* NaLaTi$_2$O$_6$ in R32, no. 155: DD-RSH-CAM with spin-orbit coupling theoretical band gap 4.50 eV
* Ru$_2$Nb$_3$O$_{10}$(103) surface in P4$_2$/mnm, no. 136: r²SCAN work function 5.28 eV
* TmCuO2 in R-3m: HSE (remark: 4f levels left out) theoretical least direct gap 4.05 eV, theoretical band gap with spin-orbit coupling 3.94 eV
* Ge$_3$Mo$_4$N$_3$ in P6$_3$/mcm, no. 193: r²SCAN energy of formation -0.12 eV per atom
* Zr3O in R-3c: r²SCAN shear modulus 65 GPa, Young's modulus 168 GPa
* wurtzite-derived Zn$_2$SbN$_3$ in Cmc2$_1$, no. 36: r²SCAN+rVV10 density 6.37 g/cm³, energy above competing phases 30 meV/atom, cohesive energy 3.45 eV/atom
* AlRuO$_3$(01$\bar{1}$2) surface in R32, no. 155: r²SCAN ionization potential 4.82 eV
* NaBiMg$_2$ZnTe$_5$ in R3m, no. 160: rev-vdW-DF2 volume 32.8 Å³ per atom
* Ga$_2$Al$_4$O$_9$ in P3c1, no. 158: r²SCAN electronic permittivity by r2SCAN 3.36
* BiInF$_8$ in P$\bar{1}$, no. 2: HSE06+D3 volume 15.6 Å³ per atom
* ordered Ge$_{0.75}$Si$_{1.25}$B$_5$(11$\bar{2}$) surface in P1, no. 1: r²SCAN (remark: may be polar) surface energy 2.49 J/m²
* PbZrO$_4$ in Cmmm, no. 65, neutral V$_{O}$: r²SCAN change of the net moment by a vacancy 0.00 μB
* BaAuC$_8$ in C2/m, no. 12: r²SCAN+rVV10 net moment 0.00 μB per atom
* Cs$_2$PtTe$_2$ in C2/m, no. 12: r²SCAN+rVV10 density 6.34 g/cm³, cohesive energy 3.50 eV/atom
* ScBr$_2$(0001) surface in P$\bar{3}$m1, no. 164: r²SCAN+D4 surface energy 0.10 J/m²
* Mg$_2$IrSi in R3m, no. 160: optB86b-vdW density 6.56 g/cm³, energy above competing phases 105 meV/atom, states at Fermi level 0.25 per eV per atom
* Ni5Cu2Zn6 in I-43m, (100) surface, no spin: r²SCAN surface energy 1.65 J/m²
* FrRb11(OCN)11(SCN) in P1: r²SCANh volume 19.1 Å³ per atom
* Nb2O5 in C2/c, (101) surface: the study of adsorption in HSE06+D4 (starting from r²SCAN's structures) adsorption energy of H2O by HSE06+D4 -0.98 eV, adsorption energy of NH3 by HSE06+D4 -1.36 eV, adsorption energy of H2O less that of NH3 by HSE06+D4 0.38 eV
* KTiW$_3$Si$_8$N$_{16}$ in P$\bar{6}$m2, no. 187: r²SCAN+rVV10 bulk modulus 106 GPa
* Na$_2$Si$_7$As$_6$ in P2$_1$/m, no. 11: r²SCAN+rVV10 volume 22.9 Å³ per atom
* LiAsN$_2$ in I$\bar{4}$2d, no. 122, start: r²SCAN: GW (G0W0@r²SCAN) theoretical band gap 5.52 eV
* Al2O3 in C2/c, (111) surface: GGA-PBEsol surface energy 1.44 J/m² [measured: Al2O3 (phase not stated): mean surface energy 0.905 J/m² (face)]
* ordered AgAlSe$_{0.5}$S$_{1.5}$ in C2, no. 5: r²SCAN+rVV10 volume 21.7 Å³ per atom